Crystal & Space group & System & Theory & Remark & Result \\
\hline
3C-silicon carbide & - & complex formed by N substituting for C and a Si-site vacancy (N$_{C}$–V$_{Si}$), 3C polytype, charge -1, spin 1, about C3v symmetry, nucleus: Si with 4 C at 1.82 to 1.91 Å, 1.82 Å from the atom with the most spin, mean of 3 alike & HSE06 & - & net spin on the atom (in its Voronoi cell) 0.002 electrons; net s spin on the atom (in its PAW sphere) -0.003 electrons; net p spin on the atom (in its PAW sphere) -0.006 electrons; net d spin on the atom (in its PAW sphere) 0.007 electrons \\
monoclinic hafnia & No. 14 & complex formed by In substituting for Hf and N substituting for O (In$_{Hf}$–N$_{O}$), charge -1, spin 1/2, on the O site with 3 Hf at a mean 2.08 Å, about C1 symmetry, nucleus: Hf with 6 O at 2.04 to 2.25 Å and 1 N at 2.16 Å, 2.16 Å from the atom with the most spin & PBEsol on HSE06 geometries & this charge is never the stable one & net spin on the atom (in its Voronoi cell) -0.005 electrons \\
β-silicon nitride & - & Tc substituting for Si (Tc$_{Si}$), charge -2, spin 1/2, about C1 symmetry, nucleus: Si with 4 N at 1.64 to 1.77 Å, 3.03 Å from the atom with the most spin & HSE06 & - & net spin on the atom (in its Voronoi cell) 0.017 electrons; net s spin on the atom (in its PAW sphere) 0.001 electrons; net p spin on the atom (in its PAW sphere) 0.003 electrons; net d spin on the atom (in its PAW sphere) 0.005 electrons \\
ordered Hf$_{0.5}$Zr$_{0.5}$O$_2$ & No. 7 & complex formed by La substituting for Hf and W substituting for Hf (La$_{Hf}$–W$_{Hf}$), polar orthorhombic phase, Hf and Zr in alternate (001) planes, charge -1, spin 1, about C1 symmetry, nucleus: W with 7 O at 2.02 to 2.19 Å, part of the defect and with the most spin & PBEsol on HSE06 geometries & - & net spin on the atom (in its Voronoi cell) 1.369 electrons \\
beta-Ga2O3 & C2/m & Al on Ga's site next to Fe on Ga's site, charge 0, spin 5/2, on the Ga site with 6 O at a mean 2.00 Å and the Ga site with 6 O at a mean 2.00 Å, about C1 symmetry, nucleus: Fe with 6 O at 1.96 to 2.14 Å, part of the defect and with the most spin & r²SCAN on HSE06 geometries & - & net spin on the atom (in its Voronoi cell) 4.199 electrons \\
gallium arsenide & - & W substituting for Ga (W$_{Ga}$), charge 0, spin 1/2, about D2d symmetry, nucleus: W with 4 As at 2.45 Å, part of the defect and with the most spin & r²SCAN on HSE06 geometries & the ground state is unsure & net spin on the atom (in its Voronoi cell) 0.790 electrons \\
corundum (aluminum oxide) & - & complex formed by La substituting for Al and a Cu interstitial (La$_{Al}$–Cu$_{i}$), charge +3, spin 1, about C1 symmetry, nucleus: Cu with 6 O at 1.87 to 1.93 Å and 1 Al at 2.27 Å, part of the defect and with the most spin & PBEsol on HSE06 geometries & - & net spin on the atom (in its Voronoi cell) 0.868 electrons \\
silicon & - & complex formed by substitutional S and a H interstitial (S$_{Si}$–H$_{i}$), charge 0, spin 1/2, about C3v symmetry, nucleus: Si with 1 H at 1.52 Å and 3 Si at 2.33 Å, 4.53 Å from the atom with the most spin & DD-PBE0 on HSE06 geometries & the cell is far too small for this state & net spin on the atom (in its Voronoi cell) 0.006 electrons \\